Calculated properties

Within r2SCAN+U, monoclinic MgFe₃B₈O₁₆ (P2) is found to have a ΔEf of -2.45 eV/atom.
tetragonal EuCr₂Si₂B (P4/mmm) was studied in DFT (PBE), where its ΔEf equals -0.39 eV/atom.
Within DFT (r2SCAN), Ca3Y4Te5Cl8 (C2/m) is found to have a ΔEf of -2.24 eV/atom.
Within DFT (r2SCAN), cubic CdFe₃S₄ (P-43m) is found to have a ΔEf of -0.54 eV/atom.